{"formula": "amorphous InGaZnO4 with a low mass density of 5.24 g cm⁻³", "case": "O atom (bonded to 1 In, 1 Ga and 1 Zn; 3.24 Å from the defect) at interstitial H (charge -1; as a hydroxyl; nearest metals Zn at 2.6 Å, In at 2.7 Å, In at 2.7 Å, Ga at 3.0 Å and Ga at 3.3 Å)", "xc": "DFT (r2SCAN)", "remark": "not checked against measurements; a learned potential made the glass; metals trap two of the electrons, and in HSE06 such forms are almost never as stable as charge +1; includes a lasting rearrangement of the glass; without the cell's charged background, about 0.2 eV higher per unit of positive charge; with the core hole its sign may differ", "O 1s binding energy shift in the initial-state approximation, relative to the O mean in the pristine film [eV]": 0.20, "initial-state chemical shift of the O 1s XPS binding energy from the same atom's defect-free value [eV]": 0.25}
{"formula": "amorphous In-Zn mixed oxide with a molar In-to-Zn ratio of 1:3", "case": "O atom (bonded to 2 In and 2 Zn; 3.69 Å from the defect) at interstitial H (charge -1; as a hydroxyl; nearest metals Zn at 2.4 Å, Zn at 2.5 Å, Zn at 2.6 Å, Zn at 2.6 Å and Zn at 2.7 Å)", "xc": "DFT (r2SCAN)", "remark": "not checked against measurements; a learned potential made the glass; it may ionize in a larger cell; metals trap two of the electrons, and in HSE06 such forms are almost never as stable as charge +1; without the cell's charged background, about 0.2 eV higher per unit of positive charge; with the core hole its sign may differ", "O 1s binding energy shift in the initial-state approximation, relative to the O mean in the pristine film [eV]": 0.31, "initial-state chemical shift of the O 1s XPS binding energy from the same atom's defect-free value [eV]": 0.04}